First-principles data

the surface reaction NH<sub>3</sub>* → NH<sub>2</sub>* + H* over Ru(10-15) at a Me-amd coverage of 2.4 per nm² (1.69 nm² cell, Me-amd: N,N'-dimethylacetamidinate) was studied in r2SCAN+rVV10//rev-vdW-DF2 (remark: not checked against measurements), where its reaction energy (each species adsorbed separately) equals -0.54 eV. SiH<sub>3</sub>Cl* → SiH<sub>3</sub>* + Cl* on Si-terminated IrSi(011) (b < a < c) with 7.6 Si nm⁻² preadsorbed (1.57 nm² cell) was studied in optB88-vdW//rev-vdW-DF2 (remark: not checked against measurements; the surface itself rearranges), where its reaction energy (each species adsorbed separately) equals -0.93 eV. Within optB88-vdW//rev-vdW-DF2, Si<sub>3</sub>H<sub>8</sub>* scission to SiH<sub>3</sub>SiHSiH<sub>3</sub>* + H* over Ni-terminated δ-phase Ni<sub>2</sub>Si (100) (lattice axes b < a < c) carrying 2.9 preadsorbed CH<sub>2</sub>CHCH<sub>2</sub> per nm² (1.05 nm² cell) (remark: not checked against measurements; the layer rearranges into a higher form than its reference, and a lower one may exist; an adsorbate has partly split; it may split as it lands; an adsorbed state may be short-lived) is found to have a reaction energy (each species adsorbed separately) of -0.08 eV. Within r2SCAN+rVV10//rev-vdW-DF2, the reaction Ru(acac)(CO)* → Ru(CO)* + acac* on Al/Ru-terminated RuAl(110) (acac: acetylacetonate) (remark: this method puts whole depositions too far uphill; the slab's lower magnetic state isn't used) is found to have a reaction energy (each species adsorbed separately) of 0.42 eV. Within RPBE//rev-vdW-DF2, the dissociation of adsorbed SiFCH<sub>3</sub> into adsorbed CH<sub>3</sub> and SiF on the Si-terminated Mo<sub>5</sub>Si<sub>3</sub>(110) surface (remark: not checked against measurements) is found to have a reaction energy (each species adsorbed separately) of 0.52 eV. Within optB88-vdW//rev-vdW-DF2, CCCHCHCC* → CCHCHCC* + C* on Rh(100) (remark: not checked against measurements) is found to have a reaction energy (each species adsorbed separately) of -0.09 eV. Within r2SCAN+rVV10//rev-vdW-DF2, the ligand-dissociation step Ir(cyclo[CCHCHCHCH])(CO)<sub>2</sub>* ⟶ Ir(CO)<sub>2</sub>* + cyclo[CCHCHCHCH]* at the Ir(100) surface (remark: this method puts whole depositions too far uphill; an adsorbate's ring lies on the surface, and has nearly left its metal) is found to have a reaction energy (each species adsorbed separately) of 0.55 eV. the AlI<sub>2</sub>–F bond-breaking step AlFI<sub>2</sub>* → AlI<sub>2</sub>* + F* on Al-terminated D023-ZrAl<sub>3</sub>(110) was studied in optB88-vdW//rev-vdW-DF2 (remark: this method puts whole depositions too far uphill), where its reaction energy (each species adsorbed separately) equals 0.23 eV. Within optB88-vdW//rev-vdW-DF2, dissociation of adsorbed AlH(CH<sub>3</sub>)<sub>2</sub>I into adsorbed AlH(CH<sub>3</sub>)I and CH<sub>3</sub> on the (101) surface of θ-CuAl<sub>2</sub>, Al/Cu-terminated (remark: this method puts whole depositions too far uphill; a bond is so stretched that an adsorbate may be little more than its pieces) is found to have a reaction energy (each species adsorbed separately) of 0.01 eV. The reaction Sn-O + H2 → Sn-H + H-O of one molecule with one Sn-O bond in a-ZnSnO<sub>3</sub> (at one 2.11 Å bond picked for a low transition state, with the attacked Sn bonded to 6 O, and the leaving O to 1 Zn and 2 Sn at angles of 116° and 133° to the bond) was studied in r2SCAN+rVV10 (remark: this method missed its lab check on reaction energies; a learned potential made the glass; other bonds change too; the search is unsure in glasses with a metal; reducing the cations instead may be far more favourable; the molecule falls apart with no barrier; includes a lasting rearrangement of the glass), where its reaction energy (from the free gas and the empty glass, negative if favourable) equals 0.33 eV. The etch step XeF2(g) → F (on 3 Ni) + XeF (on 2 Ni) (XeF2 breaking its Xe-F bond) on clean Ni(111) (0.83 nm² cell) was studied in r2SCAN+rVV10 (remark: not checked against measurements), where its reaction energy (from the separated reactants to the product) equals -2.68 eV. Within r2SCAN+rVV10//rev-vdW-DF2, Rh(CH<sub>2</sub>CHCH<sub>2</sub>)(CH<sub>2</sub>CHCH)* ⟶ Rh(CH<sub>2</sub>CHCH<sub>2</sub>)* + CH<sub>2</sub>CHCH* on Al/Rh-terminated RhAl(110) with an I areal density of 3.0 atoms per nm² (1.01 nm² cell) (remark: this method puts whole depositions too far uphill) is found to have a reaction energy (each species adsorbed separately) of 0.13 eV. Within optB88-vdW//rev-vdW-DF2, Mo(NH<sub>3</sub>)(PF<sub>3</sub>)<sub>5</sub>* → Mo(NH<sub>2</sub>)(PF<sub>3</sub>)<sub>5</sub>* + H* on the Mo/N-terminated β-Mo<sub>2</sub>N(001) surface (remark: this method puts whole depositions too far uphill) is found to have a reaction energy (each species adsorbed separately) of -0.91 eV. the Al(acac)(CH<sub>3</sub>)* → Al(CH<sub>3</sub>)* + acac* step on the aluminum-terminated Ni<sub>2</sub>Al<sub>3</sub>(10-11) surface (acac: acetylacetonate) was studied in r2SCAN+rVV10//rev-vdW-DF2 (remark: this method puts whole depositions too far uphill), where its reaction energy (each species adsorbed separately) equals 0.21 eV. The reaction Si-O + HCl → Si-Cl + H-O of one molecule with one Si-O bond in amorphous SiO2 of low density (at one 1.62 Å bond picked as typical, with the attacked Si bonded to 4 O, and the leaving O to 2 Si at an angle of 123° to the bond) was studied in PBE0-D3(BJ) on r2SCAN+rVV10 geometries (remark: the same calculation in r2SCAN+rVV10 missed its lab check on reaction energies; the glass is a bond-switching model), where its reaction energy (from the free gas and the empty glass, negative if favourable) equals 0.75 eV. Within r2SCAN+rVV10, the reaction Mg-O + NH3 → Mg-NH2 + H-O of one molecule with one Mg-O bond in a-MgSiO<sub>3</sub> (at one 1.97 Å bond picked for a low transition state, with the attacked Mg bonded to 4 O, and the leaving O to 1 Si and 2 Mg at angles of 91° and 141° to the bond) (remark: this method missed its lab check on reaction energies; a learned potential made the glass; other bonds change too; the search is unsure in glasses with a metal; the attacked bond doesn't fully break) is found to have a reaction energy (from the free gas and the empty glass, negative if favourable) of -0.24 eV. Within optB88-vdW//rev-vdW-DF2, cleavage of SiH<sub>4</sub>* into SiH<sub>3</sub>* + H* on a CoSi<sub>2</sub>(111) slab terminated by Si and pre-covered by 1.8 PF<sub>3</sub> per nm² (1.12 nm² cell) (remark: not checked against measurements) is found to have a reaction energy (each species adsorbed separately) of -0.66 eV. Within rev-vdW-DF2, the dissociation of adsorbed AlH<sub>2</sub>(CH<sub>3</sub>) into adsorbed AlH<sub>2</sub> and CH<sub>3</sub> on the Al-terminated NiAl(100) surface (remark: this method puts whole depositions too far uphill) is found to have a reaction energy (each species adsorbed separately) of -0.07 eV. Within r2SCAN on r2SCAN+rVV10 geometries, the reaction As-As + HCl → As-Cl + H-As of one molecule with one As-As bond in a-As<sub>2</sub>Se<sub>3</sub> (at one 2.53 Å bond picked for a low product, with the attacked As bonded to 2 Se and 1 As, and the leaving As to 1 Se and 2 As at angles of 85° and 95° to the bond) (remark: the same calculation in r2SCAN+rVV10 missed its lab check on reaction energies; a learned potential made the glass) is found to have a reaction energy (from the free gas and the empty glass, negative if favourable) of 0.19 eV. Within rev-vdW-DF2, the reaction Si2H6* → SiH3SiH2* + H* on Si-terminated TaSi2(10-12) precovered with 11.8 Si per nm² (1.53 nm² cell) (remark: not checked against measurements) is found to have a reaction energy (each species adsorbed separately) of -1.18 eV. Within rev-vdW-DF2, the reaction CoO(tmeda)* → CoO* + tmeda* on Co(0001) (tmeda: tetramethylethylenediamine) (remark: this method puts whole depositions too far uphill) is found to have a reaction energy (each species adsorbed separately) of 0.99 eV. Within RPBE//rev-vdW-DF2, the elementary step SiH<sub>2</sub>Cl<sub>2</sub>* → SiH<sub>2</sub>Cl* + Cl* on RuSi(110) (CsCl structure, Ru/Si termination) precovered with 7.2 Cl nm⁻² (0.97 nm² cell) (remark: not checked against measurements; the layer rearranges into a higher form than its reference, and a lower one may exist) is found to have a reaction energy (each species adsorbed separately) of 0.06 eV. Within optB88-vdW//rev-vdW-DF2, SiBrCH₃* ⟶ SiCH₃* + Br* on the Si-terminated ZrSi₂(021) surface (c < a < b) (remark: not checked against measurements) is found to have a reaction energy (each species adsorbed separately) of -0.73 eV. Within r2SCAN on r2SCAN+rVV10 geometries, the reaction Zn-O + CH3OH → Zn-OCH3 + H-O of one molecule with one Zn-O bond in a-InGaZnO<sub>4</sub> (at one 2.01 Å bond picked as typical, with the attacked Zn bonded to 4 O, and the leaving O to 2 Zn and 2 In at angles of 107°, 118° and 127° to the bond) (remark: the same calculation in r2SCAN+rVV10 missed its lab check on reaction energies; a learned potential made the glass; other bonds change too; the search is unsure in glasses with a metal; the molecule falls apart with no barrier; includes a lasting rearrangement of the glass) is found to have a reaction energy (from the free gas and the empty glass, negative if favourable) of 2.32 eV.